Q: What does r²SCAN give for Ni6PGa2 [P-62m]?
A: The average DOS within approximately ±0.4 eV of the Fermi level is 0.460 states/eV per atom.

Q: What does GGA-PBE give for N₂TiZr [Pmmn]?
A: The average DOS within approximately ±0.4 eV of the Fermi level is 0.385 states/eV per atom.

Task: estimate the AM05 result for W2C [P-31m].
Answer: average DOS within approximately ±0.4 eV of the Fermi level 0.582 states/eV per atom

Task: estimate the r²SCAN result for F substituting for O (next to 2 Ti) in Ba3TaTi2O9 [P-3m1] (1 in 18).
Answer: average DOS within approximately ±0.4 eV of the Fermi level 0.271 states/eV per atom

Q: What does GGA-PBEsol give for hcp Pd [P6₃/mmc]?
A: The average DOS within approximately ±0.4 eV of the Fermi level is 1.889 states/eV per atom.

Q: What does optB86b-vdW give for Au₃Cu [Cmmm]?
A: The average DOS within approximately ±0.4 eV of the Fermi level is 0.282 states/eV per atom.

Task: estimate the GGA-PBE result for substitutional gallium on the thallium site (Ga_{Tl}) in PbTl [R3̄m] (12.5% Ga substitution).
Answer: average DOS within approximately ±0.4 eV of the Fermi level 0.463 states/eV per atom

Task: estimate the GGA-PBEsol result for a neutral vacant platinum site (Va_{Pt}) (next to 5 Mo and 7 Pt) in Mo₂Pt₆W [C2/m] (27-atom host supercell).
Answer: average DOS within approximately ±0.4 eV of the Fermi level 0.593 states/eV per atom

Q: What does GGA-PBEsol give for Se substituting for P in AlB3P2Sb2 [Cmm2] (1 in 8)?
A: The average DOS within approximately ±0.4 eV of the Fermi level is 0.131 states/eV per atom.

Task: estimate the r2SCAN+D3(BJ) result for Ge₄NbTi [Amm2].
Answer: average DOS within approximately ±0.4 eV of the Fermi level 0.469 states/eV per atom

Task: estimate the r2SCAN+SOC result for N₂NbTa [P6̄m2].
Answer: average DOS within approximately ±0.4 eV of the Fermi level 0.068 states/eV per atom

Task: estimate the AM05 result for neutral hafnium on the niobium site (Hf_{Nb}) in CHfNNb [R3m] (28-atom host supercell).
Answer: average DOS within approximately ±0.4 eV of the Fermi level 0.288 states/eV per atom